First-principles data

* zinc blende CdTe, H–vacancy defect pair (Hᵢ–V_Te), charge -1, C2v symmetry, local vibrational mode: the 3rd highest of 3, a bend or wag of H across its bonds to Cd and Cd: r2SCAN (remark: the cell may be too small) H→D isotope shift of the defect's harmonic vibrational frequency -140.2 1/cm, H/D wavenumber ratio in the harmonic approximation on deuteration of the defect 1.409
* bixbyite In2O3 in Ia-3, Ti on In's site next to interstitial O, charge +2, C1 symmetry, local vibrational mode: the only one found about its light atoms, mainly a stretch of O-O: r2SCAN (remark: its lab check passed, but had no case like this; further local modes may be missing) ν_harm(¹⁸O) − ν_harm(¹⁶O) for isotopic substitution of the defect O -30.0 1/cm, Δω_harm (¹⁶O → ¹⁸O, one O at 1.34 Å from the defect O) -29.0 1/cm
* cubic BAs in F-43m, interstitial H, charge +1, Cs symmetry, local vibrational mode: the highest of 3, an asymmetric B-H-As stretch: r2SCAN (remark: rough, as the stretch pulls hard on its neighbours) H→D isotope shift of the defect's harmonic vibrational frequency -657.8 1/cm, H/D wavenumber ratio in the harmonic approximation on deuteration of the defect 1.396, harmonic isotope shift for ¹¹B → ¹⁰B at a B atom 1.26 Å from the defect's H 2.4 1/cm
* wurtzite GaN in P6₃mc, no. 186, vacancy–B defect pair (V_N–B_Ga), charge +3, Cs symmetry, local vibrational mode: the 8th highest of 9, in a phonon gap: r2SCAN (remark: its lab check passed, but had no case like this) harmonic vibrational frequency shift on substituting ¹⁰B for the defect's ¹¹B 4.1 1/cm